First-principles data

Calculations on RaTiO$_{3}$ (R3m) with r2SCAN+rVV10, averaged at 300 K yield an average effective mass of holes of 2.64 m_e. Calculations on dolomite-type SrSn(BO3)2 (R-3) with r2SCAN, averaged at 300 K, over all directions yield an average effective mass of holes of 3.76 m_e. Calculations on K$_{2}$PbBe$_{2}$F$_{8}$ (R$\bar{3}$m) with r2SCAN+rVV10, without spin-orbit coupling, averaged at 300 K, over all directions yield an average effective mass of holes of 5.15 m_e. With r2SCAN+rVV10, without spin-orbit coupling, averaged at 300 K, over all directions, we obtain for BaTe2 (I4/mcm) an average effective mass of holes of 0.43 m_e. Calculations on GdBiSe3 (Pnma) with r2SCAN+rVV10, without spin-orbit coupling, averaged at 300 K, over all directions yield an average effective mass of holes of 0.59 m_e. Calculations on Mg$_{2}$ZnS$_{3}$ (Cc) with r2SCAN+rVV10, without spin-orbit coupling, averaged at 300 K, over all directions yield an average effective mass of holes of 1.29 m_e. Calculations on Bi$_{2}$MnSe$_{4}$ (C2/m) with r2SCAN+rVV10, without spin-orbit coupling, averaged at 300 K, over all directions yield an average effective mass of holes of 0.65 m_e. With r2SCAN, averaged at 300 K, over all directions, we obtain for AuInO$_{2}$ (R$\bar{3}$m) an average effective mass of holes of 0.66 m_e. With r2SCAN+rVV10, without spin-orbit coupling, averaged at 300 K, over all directions, we obtain for RbYCdS$_{3}$ (Cmcm) an average effective mass of holes of 1.47 m_e. Calculations on CdZn2Te2S (Cmc21) with r2SCAN+rVV10, without spin-orbit coupling, averaged at 300 K, over all directions yield an average effective mass of holes of 0.73 m_e. With r2SCAN+rVV10, averaged at 300 K, we obtain for RbCuPdS$_{5}$ (P2$_{1}$/m) an average effective mass of holes of 1.26 m_e. With r2SCAN+rVV10, averaged at 300 K, we obtain for ZnSiF$_{6}$ (R$\bar{3}$) an average effective mass of holes of 4.41 m_e. With r2SCAN+rVV10, without spin-orbit coupling, averaged at 300 K, over all directions, we obtain for MgCdSe$_{2}$ (P$\bar{4}$m2) an average effective mass of holes of 0.99 m_e. With r2SCAN+rVV10, averaged at 300 K, we obtain for Cd$_{4}$OS$_{3}$ (Pmn2$_{1}$) an average effective mass of holes of 1.15 m_e. Calculations on PdSeO$_{3}$ (P2$_{1}$/m) with r2SCAN, averaged at 300 K, over all directions yield an average effective mass of holes of 2.28 m_e. With r2SCAN+rVV10, without spin-orbit coupling, averaged at 300 K, over all directions, we obtain for alpha-Li$_{3}$BN$_{2}$ an average effective mass of holes of 1.49 m_e. With r2SCAN+rVV10, without spin-orbit coupling, averaged at 300 K, over all directions, we obtain for Sr2DyRuO6 (C2/m) an average effective mass of holes of 3.97 m_e. Calculations on CsCuPdS$_{5}$ (P2$_{1}$/m) with r2SCAN+rVV10, averaged at 300 K yield an average effective mass of holes of 1.23 m_e. Calculations on NbGe$_{38}$Sb$_{7}$I$_{8}$ (R3) with r2SCAN, without spin-orbit coupling, averaged at 300 K, over all directions yield an average effective mass of holes of 1.88 m_e. Calculations on cubic K$_{2}$SiF$_{6}$ (Fm$\bar{3}$m) with r2SCAN+rVV10, averaged at 300 K yield an average effective mass of holes of 8.23 m_e. With r2SCAN+rVV10, averaged at 300 K, we obtain for InAlS3 (P61) an average effective mass of holes of 2.81 m_e. Calculations on zinc-blende AlP (F$\bar{4}$3m) with r2SCAN+rVV10, averaged at 300 K yield an average effective mass of holes of 0.59 m_e. Calculations on scheelite-type SrMoO$_{4}$ with r2SCAN+rVV10, averaged at 300 K yield an average effective mass of holes of 3.43 m_e. Calculations on pyrite-type PtN$_{2}$ with r2SCAN, averaged at 300 K, over all directions yield an average effective mass of holes of 0.31 m_e.